Compound; Case; Functional; Remark; Result
anatase-phase TiO2 with 1 Ti replaced by Lu and 1 O replaced by F in a cell of 16 formula units; lowest-energy atomic arrangement found, Pmm2 after optimization at zero stress; DFT-LDA; "not checked against measurements; 4f levels left out"; theoretical band gap 2.14 eV
single-layer Ga2Te3 with an α-In2Se3-type structure; geometry optimized from a polar guess, CN 4 metal at the bottom and CN 6 metal at the top; HSE06 on r2SCAN+rVV10 geometries; "not checked against measurements; the polar form is unstable; another form is lower than the polar one"; theoretical band gap 0.74 eV
polar orthorhombic (Pca21) ZrO2 with Sc on 12.5% of the cation sites and compensating vacancies on 3.12% of the O sites; (001) film at +2% biaxial strain, one quasi-random Zr28Sc4O62 cell, lowest unconstrained path found for polarization reversal in 32 formula units; HSE06 on r2SCAN+rVV10 geometries; the polar phase is strongly distorted; theoretical band gap (at the transition state) 5.41 eV
wurtzite ZnO with Na on 25% of the cation sites and Al on 25% of the cation sites; stress-free, one quasi-random Zn24Na12Al12O48 cell, lowest unconstrained path found for polarization reversal in 48 formula units; HSE06 on r2SCAN+rVV10 geometries; -; theoretical band gap (at the transition state) 2.41 eV
SrTiO3 in the perovskite structure with 1 Na and 1 Ta substituting for Sr and Ti, respectively, per 8 f.u.; one special quasirandom structure, stress-free, monoclinic Cm; HSE06 on r2SCAN+rVV10 geometries; not checked against measurements; theoretical band gap 3.55 eV
polar o-HfO2 with 6.25% of the cations replaced by Ca and 3.12% of the O sites left vacant as compensation; polar-phase (111) in-plane lattice, ε∥ = -2%, this phase in its lowest-energy epitaxial orientation, single quasirandom Hf30Ca2O62 supercell; r²SCAN; not checked against measurements; theoretical band gap (counting any defect levels) 4.09 eV
3R-like WSi2N4 homobilayer with the stacking sequence AbBcBbA BcCaCcB; -2% in-plane biaxial strain, sites labeled bottom to top, uppercase for anions and lowercase for cations; r2SCAN+rVV10; not checked against measurements; theoretical band gap 2.75 eV
orthorhombic antipolar ZrO2 (space group No. 61, Pbca) containing neodymium on 6.25% of its cation sites and charge-balancing oxygen vacancies on 1.56% of its O sites; polar-phase (111) in-plane lattice, ε∥ = -2%, this phase in its lowest-energy epitaxial orientation, single quasirandom Zr30Nd2O63 supercell; HSE06 on r2SCAN+rVV10 geometries; "not checked against measurements; 4f levels left out"; theoretical band gap (counting any defect levels) 4.80 eV
GaN in the flat-layer P6_3/mmc-type hexagonal structure (planarity imposed), with Li on 4.17% and P on 4.17% of cation sites; zero pressure, one Ga44Li2P2N48 SQS; HSE06 on r2SCAN+rVV10 geometries; this method missed its lab check; theoretical band gap (counting any defect levels) 2.49 eV
AlN in the flat-layer P6_3/mmc-type hexagonal structure (planarity imposed), with B on 4.17% and Lu on 4.17% of cation sites; zero pressure, one Al44B2Lu2N48 SQS; HSE06 on r2SCAN+rVV10 geometries; this method missed its lab check; theoretical band gap (counting any defect levels) 4.12 eV
monoclinic (P21/c) Hf0.5Zr0.5O2 with K on 6.25% of the cation sites and compensating vacancies on 4.69% of the O sites; stress-free, one quasi-random Hf15Zr15K2O61 cell; r²SCAN; not checked against measurements; theoretical band gap (counting any defect levels) 4.10 eV
wurtzite AlN with Be on 18.8% of the cation sites and compensating vacancies on 6.25% of the N sites; stress-free, one quasi-random Al39Be9N45 cell; HSE06 on r2SCAN+rVV10 geometries; this method missed its lab check; theoretical band gap (counting any defect levels) 3.33 eV